Q: What does DFT (r2SCAN) give for Fe3Ni3B2 [P21]?
A: The average partial charge on iron by Bader partitioning is 0.43 e, the average partial charge on nickel by Bader partitioning is -0.05 e and the average partial charge on boron by Bader partitioning is -0.56 e.

Task: estimate the r2SCAN+rVV10 result for Fe₃Te₂Se [Cmm2, No. 35].
Answer: in-plane electron mass 2.7 m_e, electron DOS effective mass 5.8 m_e, 300 K effective density of conduction-band states N_C 3.5e+20 per cm³, energy offset of the next same-spin conduction band 0.00 eV, effective mass of a hole (m*_h) 1.3 m_e and in-plane hole mass 0.88 m_e